Calculations on Ga3 In1 P2 Sb2 [Amm2, orthorhombic] with sX-LDA yield a calculated energy band gap of 0.00 eV.
Calculations on AlIn2P3 [P6322] with HSE yield a calculated energy band gap of 0.00 eV.
With r2SCAN+SOC, we obtain for Ca1 O6 Pb2 Pt1 [Cmmm, orthorhombic] (under 5 GPa pressure) a calculated energy band gap of 0.00 eV.
With SOGGA, we obtain for Cu2 Ge1 Si1 Zn4 [P-6m2, hexagonal] a calculated energy band gap of 0.00 eV.